With r²SCAN, we obtain for Cu<sub>2</sub>MgO<sub>4</sub> in #141 a vibrational free energy F<sub>vib</sub> at T = 50 K of 73 meV/atom, a vibrational free energy F<sub>vib</sub> at T = 100 K of 71 meV/atom, a vibrational free energy F<sub>vib</sub> at T = 200 K of 63 meV/atom, a vibrational free energy F<sub>vib</sub> at T = 298 K of 48 meV/atom, a vibrational free energy F<sub>vib</sub> at T = 600 K of -32 meV/atom and a vibrational free energy F<sub>vib</sub> at T = 1000 K of -192 meV/atom.

With HSE06 with spin–orbit coupling, we obtain for Mg<sub>6</sub>Ge<sub>2</sub>Si in #71 a Seebeck coefficient along c at zero doping and T = 300 K of -178 μV/K, a Seebeck coefficient along c at zero doping and T = 600 K of -69 μV/K and a Seebeck coefficient along c at zero doping and T = 900 K of -41 μV/K.

Calculations on SeS<sub>2</sub> (selenium disulfide) in #1 with r²SCAN and r²SCAN+rVV10 yield a refractive index with the optical electric field at polar angle 88° from the z-axis and azimuthal angle 174° from the x-axis of 2.053, a refractive index with the optical electric field at polar angle 88° from the z-axis and azimuthal angle −96° from the x-axis of 2.307 and a refractive index with the optical electric field at polar angle 3° from the z-axis and azimuthal angle 40° from the x-axis of 2.448.

Calculations on phenakite-type FLiBe with r²SCAN (remark: without LO-TO splitting) yield a highest phonon wavenumber at q = 0 (without LO–TO splitting) of 877 cm-1.

With r²SCAN+rVV10, we obtain for InSbTe<sub>2</sub> in #160 (at 300 kelvin) a frequency ω at which the normalized cumulative κ<sub>L</sub> of 100 nm grains reaches 50% of 35 cm-1 and a frequency ω at which the normalized cumulative κ<sub>L</sub> of 100 nm grains reaches 90% of 109 cm-1.

Calculations on electrons as charge carriers in ZnC<sub>2</sub>O<sub>4</sub>N<sub>4</sub>H<sub>6</sub> (zinc hydrazinecarboxylate) in #7 with HSE06 with spin–orbit coupling yield a (PF/τ)_max (300 K) of 7.7 ×10¹⁰ W/(m K² s), a (PF/τ)_max (600 K) of 15 ×10¹⁰ W/(m K² s) and a (PF/τ)_max (900 K) of 18 ×10¹⁰ W/(m K² s).

With r²SCAN, we obtain for SrCu2(BO3)2 in I-42m a calculated energy band gap of 1.51 eV.

Calculations on Ni<sub>2</sub>In<sub>3</sub> in #164 with r²SCAN yield a per cent change in a-axis length for a unit-cell volume change of 1 per cent of 0.35 and a percent c-axis strain at 1% volumetric strain of 0.29.

With r²SCAN, we obtain for YIn(PO<sub>4</sub>)<sub>2</sub> in #119 (at 300 kelvin) a median mean free path Λ of thermal energy carriers of 26 nm, a median group speed of heat-conducting phonon modes of 3.5 km/s and a median lifetime of the phonons responsible for heat conduction of 6.8 ps.

With r²SCAN+rVV10, we obtain for K2LiInBi2 in Ibam an RMS atomic displacement (In, a axis, 298 K) of 0.129 Å, a root mean square displacement (RMSD) of In along the crystallographic b axis at 298 K of 0.136 Å, an rms displacement of In along c at 298 K of 0.122 Å, an RMS atomic displacement (Bi, a axis, 298 K) of 0.124 Å, a root mean square displacement (RMSD) of Bi along the crystallographic b axis at 298 K of 0.141 Å and an rms displacement of Bi along c at 298 K of 0.127 Å.

Calculations on Ag4MnGe2S7 in Cc (at 300 K) with r²SCAN yield an a-axis κ<sub>ph</sub> within one 100 nm crystallite of 0.36 W/(m K), a grain-interior phonon thermal conductivity parallel to b at 100 nm grain size of 0.29 W/(m K) and a lattice thermal conductivity along the c axis within a single 100 nm grain of 0.32 W/(m K).

With r²SCAN, we obtain for BaPdO<sub>3</sub> in #185 a C11 of 122 GPa, a C12 of 49.4 GPa, a C13 of 37.1 GPa, a C33 of 212 GPa and a C44 of 28.1 GPa.

With r²SCAN, we obtain for Tb<sub>2</sub>O<sub>3</sub> (terbium(III) oxide) in #206 (at 300 kelvin) a frequency ω at which the normalized cumulative κ<sub>L</sub> of 100 nm grains reaches 50% of 71 cm-1 and a frequency ω at which the normalized cumulative κ<sub>L</sub> of 100 nm grains reaches 90% of 144 cm-1.

Calculations on Na<sub>2</sub>Zn(SeO<sub>4</sub>)<sub>2</sub>·2H<sub>2</sub>O in #2 (at 300 kelvin) with r²SCAN yield a median mean free path Λ of thermal energy carriers of 7.8 nm, a median group speed of heat-conducting phonon modes of 2.5 km/s and a median lifetime of the phonons responsible for heat conduction of 3.2 ps.

Calculations on hexagonal strontium aluminate in #173 with r²SCAN yield a vibrational free energy F<sub>vib</sub> at T = 50 K of 79 meV/atom, a vibrational free energy F<sub>vib</sub> at T = 100 K of 77 meV/atom, a vibrational free energy F<sub>vib</sub> at T = 200 K of 68 meV/atom, a vibrational free energy F<sub>vib</sub> at T = 298 K of 52 meV/atom, a vibrational free energy F<sub>vib</sub> at T = 600 K of -29 meV/atom and a vibrational free energy F<sub>vib</sub> at T = 1000 K of -190 meV/atom.

Calculations on LuNi<sub>2</sub>Ge<sub>2</sub> in #139 with r²SCAN yield a (1/ρ)(dρ/dT) at 300 K of 0.35 % per K, a ρ(77 K) of 4.3 uOhm cm, a 300 K resistivity of a 8 nm line along the most conductive of the three axes of 23 uOhm cm, a current-weighted electron mean free path at 300 K of 5.5 nm, a Drude relaxation time at 300 K of 8.4 fs and a Wiedemann–Franz electronic thermal conductivity at 300 K of 32 W/(m K).

With r²SCAN, we obtain for ZnAlON in Pca21 an ε<sub>s</sub> of 8.4.

With r²SCAN+U and HSE06, we obtain for MnP<sub>2</sub>O<sub>7</sub> in #2 an ε<sub>s</sub> of 8.1.

Calculations on electrons in Hf2Se3S in P-3m1 with r²SCAN with spin–orbit coupling (remark: The undoped crystal's own electrons and holes change the coefficient by 10 μV/K or more up to 10¹⁸ per cm³ at 600 K and up to 10¹⁹ at 900 K, and the second set's often at heavier doping and lower temperature too. Those values hang on the gap, and on giving electrons and holes the same relaxation time. r2SCAN usually makes a gap too narrow. HSE06 gives these bands a gap of 1.05 eV) yield a thermopower at 900 K for a doping level of 1e+18 cm⁻³ of -87 μV/K, a thermopower at 900 K for a doping level of 1e+19 cm⁻³ of -461 μV/K, a thermopower at 900 K for a doping level of 1e+20 cm⁻³ of -323 μV/K and a thermopower at 900 K for a doping level of 1e+21 cm⁻³ of -158 μV/K.

Calculations on CaZnGe2O6 in C2/c (at 300 K) with r²SCAN yield a frequency ω at which the normalized cumulative κ<sub>L</sub> of 100 nm grains reaches 50% of 73 cm-1 and a frequency ω at which the normalized cumulative κ<sub>L</sub> of 100 nm grains reaches 90% of 202 cm-1.

Calculations on electrons in SnS in P-1 with r²SCAN with spin–orbit coupling (remark: The undoped crystal's own electrons and holes change the coefficient by 10 μV/K or more up to 10¹⁸ per cm³ at 900 K, and the second set's often at heavier doping and lower temperature too. Those values hang on the gap, and on giving electrons and holes the same relaxation time. r2SCAN usually makes a gap too narrow. HSE06 gives these bands a gap of 0.99 eV) yield a thermopower at 900 K for a doping level of 1e+18 cm⁻³ of -425 μV/K, a thermopower at 900 K for a doping level of 1e+19 cm⁻³ of -324 μV/K and a thermopower at 900 K for a doping level of 1e+20 cm⁻³ of -158 μV/K.

Calculations on AuSbO4 in Cc (at 300 K) with r²SCAN yield a median mean free path Λ of thermal energy carriers of 51 nm, a median group speed of heat-conducting phonon modes of 2.8 km/s and a median lifetime of the phonons responsible for heat conduction of 18 ps.

Calculations on La<sub>2</sub>MoSiO<sub>8</sub> in #14 with r²SCAN yield a highest phonon frequency ω<sub>max</sub> of 985 cm-1, a highest Γ-point LO phonon wavenumber of 985 cm-1, a phonon band centre of 387 cm-1, an equivalent Debye temperature for the first phonon frequency moment of 743 K, a largest gap in the phonon spectrum of 213 cm-1 and a vibrational zero-point energy of 72.0 meV/atom.

Calculations on cubic spinel zinc germanate with r²SCAN yield a maximum polar LO phonon wavenumber of 753 cm-1.

Calculations on Li5Tl2 in R-3m with r²SCAN yield a ħω_p of 5.8 eV, a v<sub>F</sub>,rms of 0.85 ×10⁶ m/s, a density of states at the Fermi level for both spins of 0.33 per eV per atom, an EPC constant λ of 0.59, a transport electron-phonon coupling constant of 0.59 and an energy below which phonons contribute 50% of the transport coupling constant λ<sub>tr</sub> of 6.0 meV.

With HSE, we obtain for Zr<sub>4</sub>O<sub>5</sub>N<sub>2</sub> in #108 an ε<sub>∞</sub> of 5.53, an index of refraction of 2.35, a birefringence magnitude of 0.001, a reflectivity below the band gap of 0.163 and a clamped-ion polarisability of 18.9 Å³ per formula unit.

With r²SCAN and HSE06, we obtain for Mg<sub>2</sub>MnN<sub>3</sub> in #36 a largest thickness-shear coupling k² of 60.5 %, a largest effective e<sub>31</sub> of a substrate-clamped film of 5.43 C/m2 and a (e<sub>31</sub>,f²/ε)_max of 101 GPa.

With HSE06 with spin–orbit coupling, we obtain for holes in MgZn2N2 in P-3m1 a thermopower at 300 K for a doping level of 1e+18 cm⁻³ of 576 μV/K, a thermopower at 300 K for a doping level of 1e+19 cm⁻³ of 378 μV/K, a thermopower at 300 K for a doping level of 1e+20 cm⁻³ of 192 μV/K and a thermopower at 300 K for a doping level of 1e+21 cm⁻³ of 62 μV/K.

With HSE06 with spin–orbit coupling, we obtain for HfNi<sub>3</sub> in #166 an intrinsic electron or hole concentration at 300 K of 1.1e+21 cm⁻³, an intrinsic electron or hole concentration at 600 K of 1.1e+21 cm⁻³ and an intrinsic electron or hole concentration at 900 K of 1.2e+21 cm⁻³.

With HSE06 with spin–orbit coupling, we obtain for electrons in Ba6BiP3 in P21/m a thermopower at 300 K for a doping level of 1e+18 cm⁻³ of -442 μV/K, a thermopower at 300 K for a doping level of 1e+19 cm⁻³ of -250 μV/K, a thermopower at 300 K for a doping level of 1e+20 cm⁻³ of -110 μV/K and a thermopower at 300 K for a doping level of 1e+21 cm⁻³ of -42 μV/K.

With r²SCAN, we obtain for half-Heusler HfCoBi in F-43m (at 300 K) a 3rd-order/2nd-order force ratio in percent for thermal displacements with classical statistics of 12, a % of heat-carrying phonon scattering from 4ph processes of 4 and a percent of lattice heat conduction due to interband phonon tunneling of 1.

With r²SCAN, we obtain for Li<sub>3</sub>P<sub>7</sub> (trilithium heptaphosphide) in #19 (at 300 kelvin) a wavenumber below which vibrational modes carry 50% of the heat current of 31 cm-1 and a wavenumber below which vibrational modes carry 90% of the heat current of 80 cm-1.